DFT results

We ran r2SCAN meta-GGA on an O atom (neighbours Ga at 1.81 Å (which has 4 O), Ga at 1.86 Å (3 O), In at 2.14 Å (6 O); 3.06 Å from the defect) at an O vacancy (charge 0; the missing O was bonded to 1 Ga and 2 Zn; nearest metals Ga at 1.4 Å, Zn at 1.8 Å, Ga at 2.9 Å, Zn at 3.1 Å and Ga at 3.8 Å) in a-InGaZnO₄ (low density, 5.53 g/cc) (remark: not checked against measurements; a learned potential made the glass; with the core hole its sign may differ) and found that its O 1s binding energy shift without final-state effects, relative to the O average in the defect-free film is -0.56 eV and its initial-state chemical shift of the O 1s XPS binding energy from the same atom's defect-free value is -0.42 eV.